Calculated properties

According to PBE+D3(BJ), NbMo3S8 in Imm2 (+1% biaxial strain in the (001) plane) has a longest distance from Nb to its first shell of neighbours of 2.443 Å and a strain normal to the (001) plane of -0.282 %.